Q: What does DFT (PBEsol) give for InAlS3 (R3c)?
A: The mean electron mass is 0.14 m_e.

Q: What does HSE06 hybrid DFT give for C12H28NiP2Se4 (P21/c) (1.5 GPa)?
A: The mean electron mass is 2.18 m_e.

Q: What does GLLB-SC give for S12WY6 (R-3) ((0001) in-plane biaxial strain of -0.8%)?
A: The mean electron mass is 0.93 m_e.

Task: estimate the r2SCAN meta-GGA result for Cd6OTe5 (P3m1).
Answer: mean electron mass 0.09 m_e

Q: What does WC give for B2Cs4LiNaP4 (Cm)?
A: The mean electron mass is 0.51 m_e.

Q: What does r2SCAN meta-GGA give for Hf4LaO14Y3 (R-3m)?
A: The mean electron mass is 0.67 m_e.

Task: estimate the r2SCAN meta-GGA result for BaFeO6Sb (P312).
Answer: mean electron mass 1.27 m_e

Q: What does HSE06 hybrid DFT give for Ge3O8Sr2 (C2/m)?
A: The mean electron mass is 0.37 m_e.

Q: What does r2SCAN meta-GGA give for Sr2AuSbO6 (C2/m) (on the lattice of Sr2AuBiO6) (remark: doubtful)?
A: The mean electron mass is 3.42 m_e.

Q: What does r2SCAN meta-GGA give for InS (Pnnm) (+3% shear strain between [010] and [001])?
A: The mean electron mass is 0.37 m_e.
In the lab, unstrained InS (orthorhombic, Pnnm) shows an electron mass of 0.4 m_e.

Q: What does rVV10 give for Cl5HSi2 (P21/c) (0.5 GPa) (remark: doubtful)?
A: The mean electron mass is 1.99 m_e.

Q: What does r2SCAN meta-GGA give for LiRhS2 (R-3m)?
A: The mean electron mass is 0.74 m_e.

Task: estimate the r2SCAN meta-GGA result for Cd2Mg2Se5Zn (P1) (same cell size and shape as Mg2Cd2ZnS5).
Answer: mean electron mass 0.18 m_e

Task: estimate the rVV10 result for C23H12F3NO6S4 (P-1).
Answer: mean electron mass 4.54 m_e

Task: estimate the rSCAN result for Be4Mg2Se3Te3 (P3m1).
Answer: mean electron mass 0.38 m_e

Task: estimate the HSE06 hybrid DFT result for MgS4Se2Zn5 (P3m1) (3 GPa).
Answer: mean electron mass 0.19 m_e